Calculated properties

Q: What does hybrid DFT (HSE06) give for vacant O site in amorphous In–Ga–Mg oxide (In:Ga:Mg = 1:1:1) (remark: a learned potential made the glass; not checked against measurements; the RPA puts such levels lower in energy; at some sites another trap is over 1 eV lower)?
A: The standard deviation of the ε(+2/0) transition level across defect sites is 0.32 eV, the standard deviation among sites of the charge-state transition level (+2/0), after any energetically downhill hop in either charge state is 0.26 eV and the σ of the (+2/0) transition level over sites, same site for both charge states is 0.38 eV.

Q: What does DD-PBE0 give for vacant O site in amorphous In–Ga–Sn oxide (In:Ga:Sn = 1:1:1) (remark: a learned potential made the glass; not checked against measurements; some of its traps are shallow in r2SCAN, and may ionise in a larger cell)?
A: The standard deviation of the ε(+2/0) transition level across defect sites is 0.47 eV, the standard deviation among sites of the charge-state transition level (+2/0), after any energetically downhill hop in either charge state is 0.45 eV and the σ of the (+2/0) transition level over sites, same site for both charge states is 0.35 eV.

Task: estimate the HISS result for H_i defect in amorphous In-Ga-Zn oxide, cation ratio In:Ga:Zn = 1:3:2 (remark: a learned potential made the glass; not checked against measurements; some of its traps are shallow in r2SCAN, and may ionise in a larger cell).
Answer: standard deviation of the ε(+1/-1) transition level across defect sites 0.19 eV

Task: estimate the HISS result for an O vacancy holding one H in amorphous In-Sn-Zn oxide (In:Sn:Zn = 4:1:1) (remark: a learned potential made the glass; not checked against measurements; some of its traps are shallow in r2SCAN, and may ionise in a larger cell; leaves out sites that trap nothing; at some sites another trap is over 1 eV lower).
Answer: standard deviation of the ε(+1/-1) transition level across defect sites 0.35 eV and standard deviation among sites of the charge-state transition level (+1/-1), after any energetically downhill hop in either charge state 0.30 eV